Task: estimate the r2SCAN+rVV10 result for the reaction NH3(g) → NH2* + H* (dissociative adsorption) at the two atoms of one dimer (bare Ge and bare Ge) on otherwise chlorine-terminated Ge(001) 2x1 surface (2.56 nm² supercell).
Answer: length of the new N-Ge bond in the product 1.83 Å and length of the new H-Ge bond in the product 1.53 Å